First-principles data

We ran r²SCAN+rVV10 on KTlBi2Te4 in R-3m, no. 166 and found that its magnetization M is 0.00 μB/atom.
When LiMoAsO4F2 in P21212 is calculated with r²SCAN, static, by perturbation theory, the static Kurtz–Perry effective NLO coefficient dKP is 5.80 pm/V and the largest zero-frequency second-harmonic coefficient d for co-polarized fields is 7.92 pm/V.
We ran r²SCAN+D4 on anorpiment (As2S3) in P-1, no. 2 and found that its magnetization M is 0.00 μB/atom.
We ran a learned potential on SrTi2SnO6 in I4mm, no. 107 (pair: Sn Sr) and found that its lowest energy to swap two atoms with a machine-learned force field (MLFF-optimized cells, not reoptimized by DFT) is -0.07 eV and its machine-learned potential energy difference, lowest competing ordering minus the given structure, in cells relaxed by that potential and not by DFT (smallest cells, or any size if clearly below that structure) is -12 meV/atom.
When KCuHgSiTe4 in P31 is calculated with DFT (r2SCAN), the G is 16 GPa and the elastic modulus (E) is 41 GPa.
We ran Boltzmann equation in r²SCAN on 6H-SiC and found that its ratio of maximum to minimum directional lattice thermal conductivity at 300 K from the Boltzmann transport equation with the r2SCAN functional is 1.57, its lowest directional κL at 300 K (r2SCAN, phonon BTE) is 267.52 W/mK, its mean fractional phonon linewidth ⟨Γ/ω⟩ at T = 300 K from r²SCAN is 0.1 % and its average κL at 300 K (BTE, r2SCAN) is 369.78 W/mK. In experiments on it, the thermal conductivity is 4.9 W/(cm K) (6H, 300 K).
When Sr16Al8Ta3Nb5O48 in R-3m, no. 166 is calculated with hybrid DFT (HSE06), the E_f is -3.13 eV per atom.
When Sr4Au2BiAs in P4/mmm, no. 123 is calculated with r²SCAN+rVV10, the E_f is -1.03 eV per atom.